| formula | symmetry | case | method | result |
|---|---|---|---|---|
| TaNb2Te6H3 | No. 8 | - | DFT (LDA) | formation enthalpy -0.56 eV atom⁻¹ |
| Ta2Nb4Mo3W3 | No. 139 | - | AM05 | cell volume per atom 16.4 Å³/atom |
| Ca2VO3 | No. 71 | +0.8% uniaxial deformation along [010] | DFT-HSE06 | longest O bond length in the first coordination shell 2.399 Å; strain averaged over the two transverse directions -0.141 % |
| CoGaAl2 | No. 63 | - | r²SCAN+rVV10 | formation enthalpy -0.23 eV atom⁻¹ |
| MgCd2ZnS4 | No. 25 | - | DD-r²SCANH | calculated band-gap energy 3.49 eV |
| HfTiAu2 | P4mm | - | DFT-r2SCAN | ρab (phonon-limited, 300 K) 14.81 micro-ohm cm; phonon contribution to the c-axis resistivity at 300 K 28.87 micro-ohm cm; e-ph coupling constant 0.257; electron mean free path λ (300 K) 8.596 nm |
| La2AgC | R-3m | - | DFT-r2SCAN | cell volume per atom 24.9 Å³/atom |
| Pd2CuAu | No. 123 | - | PET-OMat-S (machine-learned potential) | cell volume per atom 15.1 Å³/atom |